CuBrCl [No. 36] / r²SCAN+D4 / volume 23.7 Å³/atom
Cs2MnF5 [P4/mmm] / r²SCAN+U+rVV10 / volume 21.0 Å³/atom